Compound, Case, Functional, Remark, Result
amorphous SiO₂ surface model (OH coverage = 4.1 nm⁻²), "band of the N-C stretch of CH3 bonded to N (mixed with the N-C stretch of CH2 bonded to C and N; skeletal bend at Hf bonded to three N and O; the highest in wavenumber of 3 such; one mode per cell) at the reacting site after the step O-H* + Hf(NEtMe)4 → O-Hf(NEtMe)3* + HNEtMe, 1.5 nm² cell", r²SCAN+rVV10, "such values missed their lab check in r2SCAN+rVV10; one small patch, and a learned potential made the glass; the product may have lower forms", harmonic wavenumber 1177 cm-1
H/Si(001)-(2×1), "band of the wag of BH2 bonded to Ge and Si (one mode per cell) at the reacting site after the step BH3(g) + H* → BH2* + H2(g) (at a surface Ge atom next to Si), 2.4 nm² cell", r²SCAN+rVV10, the product may have lower forms, harmonic wavenumber 807 cm-1; harmonic wavenumber with D in place of H 615 cm-1
gaseous CoOCl⁻, "quartet, anion of: chlorooxocobalt", ωB97X-D3(BJ), -, harmonic wavenumber (mode 1 of 4 in ascending order) 126 cm-1; harmonic wavenumber (mode 2 of 4 in ascending order) 128 cm-1; harmonic wavenumber (mode 3 of 4 in ascending order) 334 cm-1; harmonic wavenumber (mode 4 of 4 in ascending order) 889 cm-1
β-Si3N4(0001) with 6.0 NH2 and 6.0 NH per nm², "band of the symmetric N-H stretch of hydrogen-bonded NH2 bonded to Si (one mode per cell) at the reacting site after the step N-H* + HfCp(NMe2)3 → N-Hf(C5H5)(NMe2)2* + HNMe2, 1.5 nm² cell", rev-vdW-DF2, such values missed their lab check in r2SCAN+rVV10; the product may have lower forms, harmonic wavenumber 3325 cm-1